With HLE17, we obtain for La2PdZnAs2O2 in P-4m2 a DOS near EF (about ±0.2 eV) of 0.513 states/eV per atom.
With MACE-MPA-0 (machine-learned potential), we obtain for Mn2CoGe in F-43m (+3% shear strain between [110] and [001]) a lowest zone-center optical phonon frequency (negative if imaginary) of 195.5 cm⁻¹.
Calculations on SnAgGe in F-43m with HSE06 yield a mean atomic volume of 23.1 Å3/atom.
Calculations on LaCuO3 in R-3c with MS-PBEl (remark: doubtful: it includes the strain energy of another functional's geometry) yield a formation enthalpy of -1.98 eV/atom.
With PBEsol, we obtain for tetragonal SrVNO2 in P4mm a formation enthalpy of -2.22 eV/atom.
With r2SCAN+D3(BJ)+SOC, we obtain for orthorhombic ordered W0.5Mo1.5Nb in Cmmm a calculated VBM–CBM gap of 0.00 eV.
Calculations on trigonal CaAl2Si2O8 in P-3 with r2SCAN+D3(BJ)-ATM yield a formation enthalpy of -3.27 eV/atom. Experiment gives CaAl2Si2O8 (anorthite, P-1) a formation enthalpy of -4228.7 kJ/mol (298 K, from the elements, adjusted for consistency with phase equilibria).
Calculations on tetragonal Ca5Bi2O2 in P4/mmm with MS1 yield a mean atomic volume of 24.7 Å3/atom.